Simulation summary

- L10 NiPt: DFT-r2SCAN percent change of axes for 1 percent of volume (a) 0.29, percent change of axes for 1 percent of volume (c) 0.41
- Ba3Sc2MoO9 (P-3m1): DFT-r2SCAN percent change of axes for 1 percent of volume (a) 0.33, percent change of axes for 1 percent of volume (c) 0.34
- AgZn2AlS4 (I-42m): DFT-r2SCAN percent change of axes for 1 percent of volume (a) 0.33, percent change of axes for 1 percent of volume (c) 0.33
- NaLa2RuO6 (P21/c): DFT-r2SCAN percent change of axes for 1 percent of volume (a) 0.28, percent change of axes for 1 percent of volume (b) 0.40, percent change of axes for 1 percent of volume (c) 0.29
- Ta2Co (I4/mcm): DFT-r2SCAN percent change of axes for 1 percent of volume (a) 0.33, percent change of axes for 1 percent of volume (c) 0.34
- Gd2CBr (P63/mmc): DFT-r2SCAN percent change of axes for 1 percent of volume (a) 0.31, percent change of axes for 1 percent of volume (c) 0.39
- Sn3WO6 (C2/c): r2SCAN+rVV10 percent change of axes for 1 percent of volume (a) 0.50, percent change of axes for 1 percent of volume (b) 0.11, percent change of axes for 1 percent of volume (c) 0.36
- Ag2PdF6 (P42/mnm): DFT-r2SCAN percent change of axes for 1 percent of volume (a) 0.50, percent change of axes for 1 percent of volume (c) 0.00
- La3BiO6 (R-3): DFT-r2SCAN percent change of axes for 1 percent of volume (a) 0.30, percent change of axes for 1 percent of volume (c) 0.41
- Al(OH)2Br·2H2O (C2/c): r2SCAN+rVV10 percent change of axes for 1 percent of volume (a) 0.17, percent change of axes for 1 percent of volume (b) 1.05, percent change of axes for 1 percent of volume (c) 0.15
- VSb3Se8 (R-3m): r2SCAN+rVV10 percent change of axes for 1 percent of volume (a) 0.11, percent change of axes for 1 percent of volume (c) 0.77
- GeV2O4F2 (Pnma): r2SCAN+U percent change of axes for 1 percent of volume (a) 0.20, percent change of axes for 1 percent of volume (b) 0.39, percent change of axes for 1 percent of volume (c) 0.40